Simulation summary

[vdW-DF-cx] V5WN6 (space group P-62m): average DOS within approximately ±0.4 eV of the Fermi level = 0.248 states/eV per atom
[optB86b-vdW] Bi2Zn2Ca (space group C2/m): average DOS within approximately ±0.4 eV of the Fermi level = 0.098 states/eV per atom
[HSE12s] PdAu (space group Pmma), in the unit cell of AuAg: average DOS within approximately ±0.4 eV of the Fermi level = 0.425 states/eV per atom
[r2SCAN+SOC] Ba2Br5 (space group Ibam): average DOS within approximately ±0.4 eV of the Fermi level = 0.202 states/eV per atom
[LDA] MoW2NbSi8 (space group Cmmm): average DOS within approximately ±0.4 eV of the Fermi level = 0.213 states/eV per atom
[r2SCAN+D4] trizinc dinitride (Zn3N2) (space group C2/m): average DOS within approximately ±0.4 eV of the Fermi level = 0.028 states/eV per atom
[r2SCAN+rVV10] Au5Cr (space group Cmmm), (001) biaxial strain, ε = -0.75%: average DOS within approximately ±0.4 eV of the Fermi level = 0.315 states/eV per atom, largest atomic spin magnetic moment = 3.948 Bohr magnetons
[r2SCAN] Ti3GaN2 (space group P63/mmc): average DOS within approximately ±0.4 eV of the Fermi level = 0.470 states/eV per atom
[MS-B86bl] Ti2NbC2Si (space group P-6m2): average DOS within approximately ±0.4 eV of the Fermi level = 0.375 states/eV per atom
[PBEsol+SOC] TaNbNi4Al6 (space group I4/mmm): average DOS within approximately ±0.4 eV of the Fermi level = 0.423 states/eV per atom
[r2SCAN] Sn4Ag4CaBa3 (space group C2): average DOS within approximately ±0.4 eV of the Fermi level = 0.305 states/eV per atom, maximum zone-centre phonon frequency ω_max of the modelled cell = 154.4 1/cm, energy relative to the composition-weighted average of BaAgSn and CaAgSn in their Imm2 forms = 12.05 meV/atom
[HISS] Co2ScBSi (space group Fmm2): average DOS within approximately ±0.4 eV of the Fermi level = 0.228 states/eV per atom
[HSE06] SnPd2Sr (space group C2/m): average DOS within approximately ±0.4 eV of the Fermi level = 0.446 states/eV per atom
[r2SCAN] Pb2CuAs3 (space group Cc): average DOS within approximately ±0.4 eV of the Fermi level = 0.224 states/eV per atom, maximum zone-centre phonon frequency ω_max of the modelled cell = 232.9 1/cm
[revTPSS] RuIr (space group Pmma): average DOS within approximately ±0.4 eV of the Fermi level = 0.970 states/eV per atom
[LDA (VWN)] Pt3Co (space group Pm-3m): average DOS within approximately ±0.4 eV of the Fermi level = 1.420 states/eV per atom, spin polarization near E_F = -43.40 %, largest atomic spin magnetic moment = 1.914 Bohr magnetons [experimental value: ordered moment = 1.64 μB (Cu3Au type, for Co, atomically ordered)]
[PBEsol] Cr4Ti4C3N (space group I4mm): average DOS within approximately ±0.4 eV of the Fermi level = 0.410 states/eV per atom, G_Hill = 157.3 GPa, E_VRH = 392.5 GPa, maximum zone-centre phonon frequency ω_max of the modelled cell = 687.3 1/cm, energy relative to the composition-weighted average of TiCrN and TiCrC in their P4/nmm forms = -6.654 meV/atom, ν_H = 0.248
[r2SCAN+SOC] SnRh2Ti (space group Fmmm): average DOS within approximately ±0.4 eV of the Fermi level = 0.549 states/eV per atom
[SOGGA] Hf6W3Pd2Au (space group Cmmm): average DOS within approximately ±0.4 eV of the Fermi level = 0.717 states/eV per atom, energy relative to the composition-weighted average of Hf2WPd and Hf2WAu in their P4/mmm forms = 4.084 meV/atom
[r2SCAN-L] indium(III) antimonide-IV (space group Cmcm), uniaxially strained by +2.4% along [001]: average DOS within approximately ±0.4 eV of the Fermi level = 0.406 states/eV per atom, stress along the uniaxial loading direction (positive for tension) = 0.528 GPa
[TM] Ca3SeSi2C (space group Cmmm): average DOS within approximately ±0.4 eV of the Fermi level = 0.251 states/eV per atom
[PBEsol] NbV2Zr3N6 (space group P3m1): average DOS within approximately ±0.4 eV of the Fermi level = 0.577 states/eV per atom, G_Hill = 151.7 GPa, E_VRH = 387.9 GPa, elastic tensor component C11 = 468.1 GPa, elastic tensor component C12 = 179.4 GPa, elastic tensor component C13 = 220.2 GPa
[LDA] Zr2VSe2S4 (space group C2/m): average DOS within approximately ±0.4 eV of the Fermi level = 0.492 states/eV per atom, spin polarization near E_F = 64.75 %, largest atomic spin magnetic moment = 0.986 Bohr magnetons
[LAK] LaAuAl (space group Imm2): average DOS within approximately ±0.4 eV of the Fermi level = 0.532 states/eV per atom
[BEEF-vdW] CdB2 (space group P6/mmm) (remark: doubtful: it relaxed to a cell whose proportions differ from the given one's by over 8%): average DOS within approximately ±0.4 eV of the Fermi level = 0.284 states/eV per atom
[LDA (VWN)] ZrTa3Si4Te4 (space group I4mm): average DOS within approximately ±0.4 eV of the Fermi level = 0.396 states/eV per atom
[HISS] Ga2NbTa3B2 (space group Cm): average DOS within approximately ±0.4 eV of the Fermi level = 0.252 states/eV per atom, energy relative to the composition-weighted average of Ta2GaB and Nb2GaB in their R3m forms = 1.927 meV/atom
[r2SCAN+SOC] BiSnCaBa (space group Pmmm): average DOS within approximately ±0.4 eV of the Fermi level = 0.482 states/eV per atom
[PBEsol] Ag2B (space group Fm-3m): average DOS within approximately ±0.4 eV of the Fermi level = 0.399 states/eV per atom
[r2SCAN+SOC] Zn2Sr3Ba3 (space group Immm): average DOS within approximately ±0.4 eV of the Fermi level = 1.028 states/eV per atom, energy relative to the composition-weighted average of Sr3Zn and Ba3Zn in their P4/mmm forms = -0.861 meV/atom
[optB88-vdW] CuCoLaCa (space group C2): average DOS within approximately ±0.4 eV of the Fermi level = 0.790 states/eV per atom
[rMS-RPBEl] Zn3Mg2Ca (space group P4/mmm): average DOS within approximately ±0.4 eV of the Fermi level = 0.384 states/eV per atom